DFT results

Formula; Case; Method; Remark; Result
amorphous SiO₂ with 4.1×10¹⁴ OH/cm²; reaction O-H* + HfI4 → O-HfI3* + HI, 1.45 nm² supercell; HSE06-D3(BJ)//r2SCAN+rVV10; "r2SCAN+rVV10 missed its lab check on barriers; one patch of a glass that a learned potential made; the adsorbed and transition states count from slightly different forms of the surface; the slab has a lower form"; activation energy E_a referenced to the adsorbed state 0.70 eV
amorphous Si₃N₄ film surface with NH₂ and NH site densities of 4.3 and 4.3 nm⁻², respectively; reaction W(CO)6 → W(CO)5* + CO, 1.16 nm² supercell; ωB97M-V//r2SCAN+rVV10; "r2SCAN+rVV10 missed its lab check on barriers; its edge-sharing tetrahedra may be unusually reactive; one patch of a glass that a learned potential made; the slab has a lower form"; "activation energy E_a referenced to the adsorbed state 1.39 eV; E_TS relative to the separated reactants 0.75 eV"
Mo(110) with a terrace Cl density of 5.4 per nm²; etch step *MoCl4 + *Cl → MoCl5(g) (the Mo is an adatom, and takes Cl from the terrace), 1.12 nm² surface cell; r2SCAN+rVV10; not checked against measurements; "energy barrier 0.84 eV; reverse barrier from the adsorbed products 0.57 eV"
otherwise H-covered Si(110); "reaction SiH2CH3* → SiH* + CH4(g) (elimination from an adsorbed fragment; the group's CH3 leaves with one of its own H atoms) at two bonded surface atoms (Ge-SiH2CH3 and Ge-H), 1.25 nm² cell"; ωB97M-V//r2SCAN+rVV10; not checked against measurements; "activation barrier relative to the start of the reaction pathway 2.95 eV; reverse barrier from the adsorbed products 1.14 eV"
bare (110) face of tungsten; "reaction Mo(C6H6)2 → Mo(C6H6)* + C6H6* at a full inhibitor layer of butanethiol (bound by BuSH → C4H9* + S* + ½ H2; 2.7 per nm²), 1.48 nm² supercell"; optB88-vdW//r2SCAN+rVV10; "not checked against measurements; from a constrained structure, not a true saddle; the inhibitors move aside, over an unknown barrier"; activation energy E_a referenced to the adsorbed state 2.13 eV
Cu native-oxide surrogate, Cu₂O(100) with 5.6 bridging OH per square nanometer; "reaction C6H11* + H2 → C6H12 + H* at a full inhibitor layer of 3-hexyne (bound by hexyne + H* → C6H11*; 2.8 per nm²), 1.43 nm² supercell"; optB88-vdW//r2SCAN+rVV10; "r2SCAN+rVV10 missed its lab check on layers' densities and losses; a spin crossing wasn't calculated"; "activation energy E_a referenced to the adsorbed state 2.00 eV; E_TS relative to the separated reactants 1.93 eV"
clean InP(110); "etch step *In + *PH2 + HCl(g) → *In-Cl + PH3(g) (HCl turning PH2 into PH3; once the site has reacted with 2 HCl), 1.47 nm² surface cell"; RPBE//r2SCAN+rVV10; "not checked against measurements; a higher saddle may lie on the way; the barrier may be largely the molecule's release from another site; the reference surface relaxed to a lower form"; "activation energy E_a, referenced to the adsorbed state 0.56 eV; transition state energy with respect to the separated reactants 0.47 eV; reverse barrier from the adsorbed products 0.22 eV"
clean Si(001)-2×1, strained by +3.0% in its plane; reaction 2 As (top layer) → As2(g) + a dimer vacancy (desorption of a group V dimer) at the two atoms of one dimer (bare As and bare As), 2.51 nm² cell; HSE06-D3(BJ)//r2SCAN+rVV10; "not checked against measurements; no saddle was found"; "activation barrier relative to the start of the reaction pathway 5.62 eV; maximum uphill energy along the full pathway through desorption, from any state to any later one 5.66 eV"
Si(100)-(2×1), with one H on each dimer atom; reaction Si-H* + Ru(C6H6)(chd) → Si-Ru(chd)(C6H6·H)* (Ru(C6H6)(chd) = (benzene)(1,3-cyclohexadiene)ruthenium), 1.18 nm² cell; r2SCAN+rVV10; "this method missed its lab check on barriers; a higher saddle may lie on the way; a lower path may exist; an unconfirmed saddle"; "activation energy E_a referenced to the adsorbed state 0.88 eV; E_TS relative to the separated reactants 0.30 eV"
wurtzite CoO(0001) with 5.7 bridging OH per nm² (a model of cobalt's native oxide); "reaction RuCp2 → C10H9Ru* + H* (by C-H scission, and then H2O leaves to the gas, taking the surface's OH with it; RuCp2 = bis(cyclopentadienyl)ruthenium), 1.40 nm² cell"; rev-vdW-DF2//r2SCAN+rVV10; "r2SCAN+rVV10 missed its lab check on barriers; a higher saddle may lie on the way; an unconfirmed saddle; this method nearly closes the oxide's gap"; "activation energy E_a referenced to the adsorbed state 0.67 eV; E_TS relative to the separated reactants 0.11 eV"
amorphous phosphosilicate with a 1:8 phosphorus-to-silicon atom ratio (represented by Si₃₂P₄O₇₄); reaction P-O + H2O → P-OH + H-O of one molecule with one P-O bond, single representative site, bond length 1.54 Å, bond angle 157° at the leaving O, nearest neighbors 4 O for the attacked P and 1 P and 1 Si for the leaving O; r2SCAN+rVV10; "barely checked against measurements; the glass is a bond-switching model; other bonds change too; probably about 0.2 eV too low, to judge by coupled cluster on molecules; the highest of 2 saddles; the H passes by way of another atom; includes the molecule's move from another atom, where it may react more easily; a higher saddle may lie on the way"; barrier height from the molecule's lowest-energy configuration adjacent to the bond 1.06 eV
amorphous Al₂O₃ with 7.2×10¹⁴ OH/cm²; "reaction BuPO3H2 → O2P(OH)Bu* + H* (by O-H scission; BuPO3H2 = butylphosphonic acid), 1.11 nm² supercell"; r2SCAN+rVV10; "this method missed its lab check on barriers; one patch of a glass that a learned potential made; other bonds change too; the slab has a lower form"; "activation energy E_a referenced to the adsorbed state 0.83 eV; E_TS relative to the separated reactants -1.78 eV"